When the O atom (of those within 4 Å) whose 1s level changes most at an O vacancy (charge 0) in amorphous InGaZnO4 of low density (5.24 g/cm³) is calculated with LAK with a full core hole on r2SCAN geometries (remark: such values missed their lab check; a learned potential made the glass; some sites aren't minima in HSE06; some sites include a lasting rearrangement of the glass), the O K-edge XAS centroid (528–548 eV, 1 eV broadening, calibrated to the measured ZnO peak), averaged over the 4 sites bonded to 1 Ga and 2 Zn is 538.56 eV, the O K-edge XAS centroid (528–548 eV, 1 eV broadening, calibrated to the measured ZnO peak), averaged over the 3 sites bonded to 1 Ga and 3 Zn is 538.71 eV, the O K-edge XAS centroid (528–548 eV, 1 eV broadening, calibrated to the measured ZnO peak), averaged over the 5 sites bonded to 1 In and 2 Ga is 538.56 eV, the 8-site mean of the normalised first moment M_1/M_0 of the O K-edge XAS for absorbers bonded to 1 In, 1 Ga and 1 Zn (528–548 eV integration window, 1 eV broadening, calibrated against the measured ZnO peak) is 538.50 eV, the site-averaged O K-edge onset shift ΔE_onset (33 sites, relative to the same atom in the defect-free cell) is -0.23 eV and the defect-induced shift of the O K-edge XAS onset for the same atom (lowest of 33 sites) is -1.02 eV.